HSE06 on r²SCAN geometries run on non-crystalline In–Ga–Zn oxide with [In]:[Ga]:[Zn] = 1:3:6, Ga atom (bonded to 4 O; 2.52 Å from the defect) at an O vacancy (charge +2; the missing O was bonded to 2 Ga and 2 Zn; nearest metals Zn at 2.1 Å, Ga at 2.5 Å, Zn at 2.5 Å, Ga at 3.3 Å and Ga at 3.3 Å) (remark: such values missed their lab check; a learned potential made the glass; includes a lasting rearrangement of the glass) finished: C_Q(⁷¹Ga) = 28.6 MHz
HSE06 on r²SCAN geometries run on amorphous In-Ga oxide (In:Ga = 1:5), Ga atom (bonded to 5 O; to 4 O without the defect; 2.54 Å from the defect) at interstitial H (charge -1; as a hydroxyl; nearest metals Ga at 2.3 Å, Ga at 2.5 Å, Ga at 2.6 Å, Ga at 2.7 Å and Ga at 2.9 Å) (remark: such values missed their lab check; a learned potential made the glass; metals trap two of the electrons, and in HSE06 such forms are almost never as stable as charge +1; includes a lasting rearrangement of the glass) finished: C_Q(⁷¹Ga) = 16.3 MHz
LAK on r²SCAN geometries run on Ga2O3 with an amorphous structure, Ga atom (bonded to 5 O; 2.90 Å from the defect) at interstitial H (charge -1; as a hydroxyl; nearest metals Ga at 2.4 Å, Ga at 2.5 Å, Ga at 2.7 Å, Ga at 2.9 Å and Ga at 3.2 Å) (remark: such values missed their lab check; a learned potential made the glass; metals trap two of the electrons; includes a lasting rearrangement of the glass) finished: C_Q(⁷¹Ga) = -15.5 MHz
DFT (r2SCAN) run on amorphous GaZnO_x (Ga/Zn = 5/1), Ga atom (bonded to 4 O; 2.43 Å from the defect) at interstitial H (charge -1; as a hydroxyl; nearest metals Ga at 2.4 Å, Ga at 2.5 Å, Ga at 2.8 Å, Ga at 3.0 Å and Ga at 3.2 Å) (remark: such values missed their lab check; a learned potential made the glass; metals trap two of the electrons; includes a lasting rearrangement of the glass) finished: C_Q(⁷¹Ga) = 18.3 MHz, quadrupolar asymmetry = 0.39
HSE06 on r²SCAN geometries run on non-crystalline In–Ga–Zn oxide with [In]:[Ga]:[Zn] = 1:2:1, Ga atom (bonded to 5 O; 3.71 Å from the defect) at an O vacancy holding one H (charge +1; as H on metal; the missing O was bonded to 1 In and 2 Zn; nearest metals Zn at 1.9 Å, In at 1.9 Å, Zn at 1.9 Å, Ga at 3.5 Å and Ga at 3.7 Å) (remark: such values missed their lab check; a learned potential made the glass; includes a lasting rearrangement of the glass) finished: C_Q(⁷¹Ga) = 16.7 MHz
LAK on r²SCAN geometries run on non-crystalline In–Ga–Zn oxide with [In]:[Ga]:[Zn] = 1:3:2, Ga atom (bonded to 5 O at 1.86 to 2.02 Å), melt-quench model no. 6, without defects (remark: such values missed their lab check; a learned potential made the glass) finished: C_Q(⁷¹Ga) = -7.8 MHz
DFT (r2SCAN) run on amorphous InGaO_x (In/Ga = 1/1), Ga atom (bonded to 4 O and 1 H; to 4 O without the defect; 2.00 Å from the defect) at interstitial H (charge -1; as H on metal; nearest metals Ga at 1.7 Å, Ga at 2.0 Å, In at 3.1 Å, In at 3.1 Å and In at 3.3 Å) (remark: such values missed their lab check; a learned potential made the glass; usually not the lowest form at this charge) finished: C_Q(⁷¹Ga) = 20.9 MHz, quadrupolar asymmetry = 0.54
LAK on r²SCAN geometries run on amorphous In-Ga-Zn oxide (In:Ga:Zn = 2:1:3), Ga atom (bonded to 4 O; 3.24 Å from the defect) at interstitial H (charge +1; as a hydroxyl; nearest metals In at 2.7 Å, In at 2.8 Å, Zn at 2.8 Å, Zn at 2.8 Å and Ga at 3.1 Å) (remark: such values missed their lab check; a learned potential made the glass; includes a lasting rearrangement of the glass) finished: C_Q(⁷¹Ga) = -16.2 MHz
LAK on r²SCAN geometries run on amorphous In-Ga-Zn oxide (In:Ga:Zn = 1:4:1), Ga atom (bonded to 4 O; 3.09 Å from the defect) at an O vacancy holding one H (charge +1; as H on metal; the missing O was bonded to 1 In, 1 Ga and 2 Zn; nearest metals Zn at 1.9 Å, Zn at 1.9 Å, In at 2.2 Å, Ga at 2.5 Å and Ga at 3.6 Å) (remark: such values missed their lab check; a learned potential made the glass) finished: C_Q(⁷¹Ga) = 11.7 MHz
r²SCAN with semicore states run on amorphous GaZnO_x (Ga/Zn = 1/1), Ga atom (bonded to 5 O at 1.90 to 1.99 Å), melt-quench model no. 4, without defects (remark: such values missed their lab check; a learned potential made the glass) finished: C_Q(⁷¹Ga) = 17.1 MHz
HSE06 on r²SCAN geometries run on non-crystalline In–Ga–Zn oxide with [In]:[Ga]:[Zn] = 3:2:1, Ga atom (bonded to 4 O; 3.92 Å from the defect) at interstitial H (charge -1; as a hydroxyl; nearest metals Ga at 2.5 Å, In at 2.7 Å, In at 2.9 Å, In at 2.9 Å and In at 3.0 Å) (remark: such values missed their lab check; a learned potential made the glass; it may ionize in a larger cell; metals trap two of the electrons, and in HSE06 such forms are almost never as stable as charge +1; includes a lasting rearrangement of the glass) finished: C_Q(⁷¹Ga) = -20.3 MHz
HSE06 on r²SCAN geometries run on amorphous InGaO_x (In/Ga = 1/2), Ga atom (with a share of the trapped electrons; neighbours O at 1.87, 1.96 and 2.21 Å; nearest metal In at 2.68 Å; 1.25 Å from the defect) at an O vacancy (charge 0; the missing O was bonded to 1 In and 2 Ga; nearest metals Ga at 1.2 Å, In at 2.2 Å, Ga at 2.6 Å, Ga at 2.8 Å and Ga at 3.5 Å) (remark: such values missed their lab check; a learned potential made the glass) finished: C_Q(⁷¹Ga) = 32.3 MHz, quadrupolar asymmetry = 0.36